Simulation summary

Task: estimate the RPBE on rescaled r²SCAN geometries result for an additional Cl atom in a-Ta4N5 (in one cell, at the highest saddle of the easiest endless path, with nearby atoms Ta 2.47, N 2.53, N 2.55, Ta 2.55, N 2.58, Ta 2.60, Ta 2.78, N 2.81, Ta 2.81, Ta 2.96 Å away, without zero-point energy) (remark: not checked against measurements; a most stable site has a host atom moved to another place, and a lower one may have been missed; an unconverged hop may be higher; for H in metallic glasses such barriers are mostly above the measured ones; a learned potential made the glass).
Answer: diffusion energy barrier 3.34 eV